Simulation summary

- Si_2O≡Si• dangling bond with added SH, near the HfO2/Si(001) interface, distance from interface 2 0.6 Å, within Si, underside (001) face adjoining HfO2: r2SCAN meta-GGA (remark: one site in one model; the site was built around H, so may be tight; a lower structure may be missing; the passivant also bonds to other atoms; not checked against measurements) passivation reaction energy (negative if exothermic) exchanging atoms with orthorhombic S8 and H2 molecules (Fermi level at mid-gap of Si) -1.89 eV, energy of the passivation reaction consuming H2S and liberating 1/2 H2, for a Fermi level in the middle of the Si gap (negative values exothermic) -1.61 eV